Calculated properties

S2As2O9 (No. 14), P = 1.5 GPa by r2SCAN+D3(BJ) -> lowest optical phonon frequency at Γ (imaginary shown as negative) 29.23 cm-1
Zn-Cu compound Zn4Cu3 (No. 139) by r2SCAN meta-GGA -> lowest optical phonon frequency at Γ (imaginary shown as negative) 88.55 cm-1
strontium gold sulfide SrAu2S2 (No. 164) by PET-OMAD-S (machine-learned potential) -> lowest optical phonon frequency at Γ (imaginary shown as negative) 34.87 cm-1
Ti2Ag2CoCuAl2 (No. 115) by DFT (PBEsol) -> lowest optical phonon frequency at Γ (imaginary shown as negative) 46.74 cm-1
magnesium zinc selenide MgZn5Se6 (No. 156) by MACE-MPA-0 (machine-learned potential) -> lowest optical phonon frequency at Γ (imaginary shown as negative) 29.18 cm-1
Ti7Mo (P4/mmm) by SevenNet-0 (machine-learned potential) (remark: doubtful: it relaxed to a cell whose proportions differ from the given one's by over 8%) -> lowest optical phonon frequency at Γ (imaginary shown as negative) 56.22 cm-1
Ti-Mg compound Ti5Mg4 (No. 139) by MACE-MPA-0 (machine-learned potential) -> lowest optical phonon frequency at Γ (imaginary shown as negative) -121.0 cm-1
Tl2GeTe (No. 122) by PET-OMat-S (machine-learned potential) -> lowest optical phonon frequency at Γ (imaginary shown as negative) 24.80 cm-1
Co-Pt-Ni compound Co4PtNi (No. 187) by MACE-MPA-0 (machine-learned potential) -> lowest optical phonon frequency at Γ (imaginary shown as negative) 60.64 cm-1
Zr2N2Te (Immm) by PET-OMAD-S (machine-learned potential) -> lowest optical phonon frequency at Γ (imaginary shown as negative) 32.29 cm-1
LiIBr2 (No. 166) by DFT (PBEsol) -> lowest optical phonon frequency at Γ (imaginary shown as negative) 49.97 cm-1
cesium niobium oxide Cs3NbO8 (No. 121) by MACE-MPA-0 (machine-learned potential) -> lowest optical phonon frequency at Γ (imaginary shown as negative) 49.48 cm-1
Mg7Pb (P-6m2) by MACE-MPA-0 (machine-learned potential) -> lowest optical phonon frequency at Γ (imaginary shown as negative) 71.35 cm-1
Sc-Pd-Sn compound ScPd6Sn2 (No. 189) by PET-MAD-S 1.6 (machine-learned potential) -> lowest optical phonon frequency at Γ (imaginary shown as negative) 49.79 cm-1
Li-In compound Li7In (No. 2) by DFT (PBEsol) -> lowest optical phonon frequency at Γ (imaginary shown as negative) 92.99 cm-1
Mg-Ir-Li compound MgIrLi2 (No. 123) by DFT (PBEsol) -> lowest optical phonon frequency at Γ (imaginary shown as negative) 165.8 cm-1